PBEsol+DMFT predicts that CuCrO2 (space group Cmcm) (-3% uniaxial strain along [100]) has a highest long-lived on-site d-electron moment in the paramagnetic (PM) phase of 2.872 Bohr magnetons and a largest instantaneous d-shell magnetic moment of 3.028 Bohr magnetons.

DFT-r2SCAN gives rhombohedral Na2SnGeCl6 (space group #146) (uniaxial strain ε = -0.5% along [1-100]) a ρ of 2.475 g/cm3, a nearest-neighbor distance averaged over all atoms of 2.531 angstrom, a shortest center-to-vertex distance in the Sn coordination polyhedron of 2.568 angstrom, a maximum first-shell Sn–neighbour separation r_max of 2.569 angstrom and a mean lateral strain ε_lat of 0.180 %.

DFT-r2SCAN gives InAl6N7 (space group R3m) (-0.5% uniaxial strain along [0001]) (remark: without LO-TO splitting) a highest-frequency Γ mode without LO–TO splitting of 891 1/cm.

DFT-r2SCAN gives B2 MnZn (space group Pm-3m) (remark: without LO-TO splitting) a highest-frequency Γ mode without LO–TO splitting of 215 1/cm.